Simulation summary

At the r2SCAN meta-GGA level, GeC2N2S2 in P-1 (remark: doubtful: it includes the strain energy of another functional's geometry) shows an E_f of 0.16 eV per atom.
According to PET-OMat-S (machine-learned potential), Zn7MgS4Se4 in P3m1 has an E_f of -0.81 eV per atom.
According to PBEsol+D3, Ga3AlO4F4 in P3m1 has an E_f of -2.44 eV per atom.
At the r2SCAN-L level, TlCuHfSe3 in Cmcm (remark: doubtful: it includes the strain energy of another functional's geometry) shows an E_f of -0.95 eV per atom.